DFT results

Within HSE06 hybrid DFT, monoclinic MgHF3 (space group P21/m, monoclinic) is found to have a calculated monolayer energy gap of 9.84 eV.
Within HSE06 hybrid DFT, ZrMo2O8 (space group P-3m1) is found to have a calculated monolayer energy gap of 4.76 eV.
trigonal Ba(SH)2 (space group P-3m1, trigonal) was studied in HSE06 hybrid DFT, where its calculated monolayer energy gap equals 4.88 eV.
triclinic TlAuBr6 (space group P-1, triclinic) was studied in HSE06 hybrid DFT, where its calculated monolayer energy gap equals 2.24 eV.
Within r2SCAN+rVV10, monoclinic CdPoI (space group C2/m, monoclinic) is found to have a calculated monolayer energy gap of 1.35 eV, a calculated Eg,dir (monolayer) of 1.37 eV and a calculated energy gap of an isolated layer including spin–orbit effects of 1.16 eV.
monoclinic C4H8ClCuOS (space group P21/c, monoclinic) was studied in r2SCAN+rVV10, where its calculated monolayer energy gap equals 3.48 eV.
Within HSE06 hybrid DFT, monoclinic C16H14K2N6O5 (space group C2, monoclinic) is found to have a calculated monolayer energy gap of 4.30 eV.
monoclinic AuBO3 (space group P21/c, monoclinic) was studied in HSE06 hybrid DFT, where its calculated monolayer energy gap equals 2.78 eV.
Within r2SCAN+U+rVV10, trigonal MnI2 (space group P-3m1, trigonal) is found to have a calculated monolayer energy gap of 2.84 eV, a calculated minimum spin-conserving direct band gap of the monolayer of 3.57 eV and a calculated energy gap of an isolated layer including spin–orbit effects of 2.52 eV.
Within r2SCAN+rVV10, monoclinic InTe2 (space group C2/m, monoclinic) is found to have a calculated monolayer energy gap of 0.09 eV, a calculated Eg,dir (monolayer) of 0.33 eV and a calculated energy gap of an isolated layer including spin–orbit effects of 0.10 eV.
YbRe2O8 (space group P-3m1) was studied in HSE06 hybrid DFT, where its calculated monolayer energy gap equals 1.27 eV.
Within r2SCAN+rVV10, triclinic C18H10N4O4Zn (space group P-1, triclinic) is found to have a calculated monolayer energy gap of 2.16 eV and a calculated Eg,dir (monolayer) of 2.16 eV.
Within HSE06 hybrid DFT, hexagonal ZrSeS (space group P63mc, hexagonal) is found to have a calculated monolayer energy gap of 1.47 eV.
Within HSE06 hybrid DFT, trigonal CuInP2Se6 (space group P-31c, trigonal) is found to have a calculated monolayer energy gap of 1.63 eV.
Within HSE06 hybrid DFT, trigonal Li2PuBr6 (space group P-31m, trigonal) is found to have a calculated monolayer energy gap of 2.32 eV.
Within HSE06 hybrid DFT, trigonal BeSe (space group P-3m1, trigonal) is found to have a calculated monolayer energy gap of 3.96 eV.
Within r2SCAN+rVV10, monoclinic CuSbSe2 (space group Cm, monoclinic) is found to have a calculated monolayer energy gap of 0.06 eV and a calculated Eg,dir (monolayer) of 0.68 eV.
trigonal Sn2TeS6 (space group P-31m, trigonal) was studied in HSE06 hybrid DFT, where its calculated monolayer energy gap equals 1.79 eV.
NbSe2 (space group R3m) was studied in HSE06 hybrid DFT, where its calculated monolayer energy gap equals 0.50 eV.
Within HSE06 hybrid DFT, monoclinic C10H14CuIS2 (space group C2/m, monoclinic) is found to have a calculated monolayer energy gap of 3.24 eV.
rhombohedral Ge4Sb2Te7 (space group R-3m, rhombohedral) was studied in HSE06 hybrid DFT, where its calculated monolayer energy gap equals 0.80 eV.
rhombohedral Tl2O (space group R-3m, rhombohedral) was studied in r2SCAN+rVV10, where its calculated monolayer energy gap equals 1.17 eV, its calculated Eg,dir (monolayer) equals 1.18 eV and its calculated energy gap of an isolated layer including spin–orbit effects equals 1.03 eV.
monoclinic TlCu(SO4)(OH) (space group P21/m, monoclinic) was studied in HSE06 hybrid DFT, where its calculated monolayer energy gap equals 4.20 eV.
monoclinic Tl2CoBr2F2 (space group C2/m, monoclinic) was studied in r2SCAN+U+rVV10, where its calculated monolayer energy gap equals 3.07 eV, its calculated minimum spin-conserving direct band gap of the monolayer equals 3.13 eV and its calculated energy gap of an isolated layer including spin–orbit effects equals 3.02 eV.